At the DFT (PBEsol) level, O on S's site next to P on S's site in 2H-MoS2 (P63/mmc) (2H polytype, at the measured lattice, charge -1, C3v symmetry, local vibrational mode: the 2nd highest of 3, 2-fold degenerate) (remark: may lie within the host's longitudinal optical band) shows a harmonic vibrational frequency of 482 cm⁻¹.
At the r2SCAN meta-GGA level, a Ga atom (bonded to 5 O; 3.80 Å from the defect) at an O vacancy with one H 2.9 Å away (charge -1; as H on metal; the missing O was bonded to 1 In, 1 Ga and 2 Zn; the metals nearest to the vacant site are Ga at 1.7 Å, In at 1.9 Å, Zn at 2.2 Å, Zn at 2.3 Å and In at 3.6 Å) in a-InGaZnO (In:Ga:Zn = 3:2:1) (remark: such values missed their lab check; a learned potential made the glass; it may ionize in a larger cell; metals trap two of the electrons, and in HSE06 such forms are almost never as stable as charge +1) shows a ⁷¹Ga quadrupole coupling constant (C_Q) of 10.6 MHz and a ηQ of 0.47.
According to DD-RSH-CAM, Li on Y's site in YAl3N4 (Cm) (an ordered alloy) has a maximum stable charge state of 2 e and a minimum stable charge state of -2 e.
At the HSE06 hybrid DFT level, interstitial As in ScAl7N8 (Cm) (an ordered alloy) (remark: a lower state may be missing; the host's gap may be too narrow; not converged with the cell's size; this method missed its lab check) shows an E(0/−) - E_VBM of 3.11 eV and an E_CBM - E(0/−) of 2.23 eV.